r2SCAN+rVV10 gives an O dangling bond (backed by two Al) with F in place of the O near the interface of amorphous Al2O3 on monolayer MoS2 (2.0 Å into the amorphous Al2O3 from interface 2) (remark: one site in one model; not checked against measurements) a passivation reaction energy (negative if exothermic) exchanging atoms with F2 molecules and O2 molecules (Fermi level at mid-gap of monolayer MoS2) of -2.64 eV.
HSE06+D3(BJ) predicts that an O dangling bond (backed by two Hf) with F in place of the O near the interface of amorphous HfO2 on monolayer WSe2 (within non-crystalline HfO$_2$, 1.1 Å from interface no. 1) (remark: one site in one model; not checked against measurements) has a passivation reaction energy (negative if exothermic) exchanging atoms with F2 molecules and O2 molecules (Fermi level at mid-gap of monolayer WSe2) of -1.32 eV.